Calculated properties

crystal; symmetry; case; theory; remark; result
rhombohedral BaTiO3; R3m; interstitial P, with the pure elements as reservoirs; HSE06; "a lower state may be missing; not checked against measurements"; "formation energy with the Fermi level at midgap 0.99 eV; favored charge state for the Fermi level at the gap center 3 e; formation energy (charge +3, Fermi level at VBM) -5.25 eV; formation energy (charge +2, Fermi level at VBM) -1.65 eV; formation energy (charge -1, Fermi level at VBM) 9.58 eV"
Cu3Sn; Pmmn; D0a structure, axes b < c < a, in shear on (001) along [010], other stresses relaxed; r2SCAN; -; "shear stress (true) at 1.4% applied shear strain 0.80 GPa; shear stress (true) at 3.5% applied shear strain 1.94 GPa; shear stress (true) at 7% applied shear strain 3.68 GPa; shear stress (true) at 10.5% applied shear strain 5.08 GPa; shear stress (true) at 12.2% applied shear strain 5.51 GPa; shear stress (true) at 12.8% applied shear strain 5.54 GPa"
interstitial C near the interface of amorphous Al2O3 on amorphous InGaZn4O7; -; 1.8 Å into the amorphous InGaZn4O7 from interface 1, bonded to 3 O at charge +4, bonded to 1 O + 2 Zn at charge 0; HISS; "one site in one model; not converged with the cell's size; its depth differs with its charge; the same calculation in HSE06 missed its lab check"; "effective correlation energy U (negative for negative-U behavior), charge state +3 -1.33 eV; effective correlation energy U (negative for negative-U behavior), charge state +2 2.07 eV; effective correlation energy U (negative for negative-U behavior), charge state +1 -1.19 eV"
HF* → F* + H* on tetragonal MoSi2(112), Si termination, F precoverage 9.7 nm⁻²; -; cell cross-section 1.24 nm^2; r2SCAN+rVV10//rev-vdW-DF2; "not checked against measurements; the surface itself rearranges; may include a further rebuilding of the surface"; reaction energy relative to isolated adsorbed species, without coadsorbate interactions -0.79 eV
clean GaP(110); -; "etch step (*P)2(*PCl)GaCl → the surface without it + GaCl(g) (GaCl leaving; once the site has reacted with 1 Cl2), 1.25 nm^2 surface supercell"; r2SCAN+rVV10; "it's only for a move to another site; the saddle may be that of another motion"; ZPE correction to Ea -0.07 eV
bismuth interstitial in amorphous Ni50Ta50; -; initially placed in the largest voids and relaxed, averaged over sites; RPBE on r2SCAN geometries; "not checked against measurements; a learned potential made the glass"; "heat of solution relative to bulk Bi 2.45 eV; transition-state solution energy for the easiest hop, relative to bulk bismuth 3.93 eV"
α-cristobalite SiO2(101) with 2.4 OSiMe3 and 2.4 OH per nm²; -; "C atom (in a molecule with no bond to the surface; bonded to 3 H and O) of intact adsorbed Hf(MeCp)2Me(OMe), coverage 0.61 per nm²"; r2SCAN ΔSCF on r2SCAN+rVV10 geometries; "not checked against measurements; one of several forms of this termination"; "core-level C 1s binding-energy shift (relative to C bonded to 3 H and O in gaseous Hf(MeCp)2Me(OMe)) -1.35 eV; initial-state part of the C 1s shift (relative to C bonded to 3 H and O in gaseous Hf(MeCp)2Me(OMe)) -0.38 eV; final-state (screening) part of the C 1s shift (relative to C bonded to 3 H and O in gaseous Hf(MeCp)2Me(OMe)) -0.97 eV"
reaction in which H2O2 in water oxidizes the silicon–germanium bond of the SiGe model cluster Si(GeH3)(OH)2-GeH3; -; 1 explicit waters beyond the reactants, c(etchant) = 1 mol/L, multistep oxidation; r2SCAN-D4/SMD//B3LYP-D4; this method missed its lab check; "G_rel of the reactant complex (RC) at 25 °C, with the infinitely separated reactants set to zero 18.4 kJ mol⁻¹; G_rel of the 1st TS (Si–O formation with 2-fold H transfer, 25 °C, separated reactants as reference) 83.2 kJ mol⁻¹; Gibbs energy of the addition intermediate at 25 °C measured from the isolated reactants 53.9 kJ mol⁻¹; ΔG(TS2) vs. separated reactants (Ge–O forming, Si–Ge and O–O breaking, H transfer, 25 °C) 43.5 kJ mol⁻¹; ΔG(separated reactants → product complex) at 25 °C -453.1 kJ mol⁻¹"
amorphous gallium zinc oxide with an atomic Ga:Zn ratio of 1:1; -; Ga atom (bonded to 4 O at 1.81 to 1.89 Å), undefected host, quenched structure no. 4; LAK on r2SCAN geometries; "such values missed their lab check; a learned potential made the glass"; C_Q(⁷¹Ga) 16.7 MHz
reaction Ru(dmbd)(CO)3* → Ru(CH3C(CH)C(CH2)CH3)(CO)3* + H* on Ru(10-15) precovered with 11.8 H per nm²; -; 1.69 nm² cell, dmbd: 2,3-dimethylbutadiene; rev-vdW-DF2; this method missed its lab check on clean surfaces' barriers; transition-state energy relative to the gas-phase reactant -1.97 eV
ZnO; -; Zn vacancy next to substitutional S on the O site, defect charge +1, electron spin 1/2, point symmetry ~C1; r2SCAN on HSE06 geometries; -; "total spin population on the O atoms 0.47 electrons; total spin population on the S atoms 0.43 electrons; total spin population on the Zn atoms 0.10 electrons"
polar orthorhombic HfO2; Pca2_1; H in an interstitial position next to substitutional Ta on the Hf site, charge -3, spin 1/2, about C1 symmetry, nucleus: O with 3 Hf at 2.03 to 2.13 Å, 3.26 Å from the atom with the most spin; r2SCAN on HSE06 geometries; the electron may be partly the host's own; "electric quadrupole interaction constant eQV_zz/h of O-17 1.85 MHz; spin density integrated over the atom's Voronoi cell 0.021 electrons"
GaAlSb2; P-4m2; Ir on Ga's site, an ordered alloy; r2SCAN+rVV10; this charge state isn't settled; "Bader charge of the Ir atom in charge state 0 -0.70 e; Bader charge of the Ir atom in charge state -1 -0.74 e"
NbN; Fm-3m; (110)[1-10] shear with a fixed superimposed hydrostatic pressure of 4 GPa, other stresses relaxed to their hydrostatic values, stress and strain in excess of the hydrostatic preload; r2SCAN; in r2SCAN the structure is unstable, or nearly so, even before it's strained; enthalpy change on shearing to 21% strain at constant pressure 283.5 meV atom⁻¹
interstitial O near the interface of SiO2 on 4H-SiC(11-20); -; 1.7 Å into the 4H-SiC from interface 2, bonded to 3 Si at charge +2, bonded to 1 C + 1 Si at charge -2; HSE06; "one site in one model; a metastable level; includes a wider rearrangement of the stack; the defect moves or rebonds away from this site; not converged with the cell's size; this method missed its lab check"; "fixed-geometry +2 → +1 level above the valence-band edge of 4H-SiC 2.24 eV; reorganization energy in the final charge state, q = +2 → +1 0.78 eV; fixed-geometry +1 → +2 level above the valence-band edge of 4H-SiC 0.57 eV; reorganization energy in the final charge state, q = +1 → +2 0.90 eV; ΔQ = (Σ mi ΔR_i²)^½ between charge states +2 and +1 2.8 amu^½ Å"
unsupported (10-10) nanosheet of 6 cation layers taken from the wurtzite polymorph of ZnO (P6_3mc); -; dopants in the second cation layer: 1 Mg for Zn in a bare 2×1 cell of 34 Å²; r2SCAN+rVV10; not checked against measurements; "average bond-vector distortion on doping, cation layer 1 counted from the dopant side 0.01 Å; average bond-vector distortion on doping, cation layer 2 counted from the dopant side 0.01 Å; average bond-vector distortion on doping, cation layer 3 counted from the dopant side 0.01 Å; average bond-vector distortion on doping, cation layer 4 counted from the dopant side 0.00 Å; average bond-vector distortion on doping, cation layer 5 counted from the dopant side 0.00 Å; average bond-vector distortion on doping, cation layer 6 counted from the dopant side 0.00 Å"